Simulation summary

At the PBEsol level, SiGe (space group P$\bar{3}$m1) shows a frequency of the lowest Γ-point optical mode (negative values denote imaginary frequencies) of 60.08 cm-1.
According to PBE, rock salt niobium(IV) carbide (space group Fm$\bar{3}$m) ((001) plane strained biaxially by +2.25%, remaining dimensions unchanged) has a frequency of the lowest Γ-point optical mode (negative values denote imaginary frequencies) of 450.4 cm-1.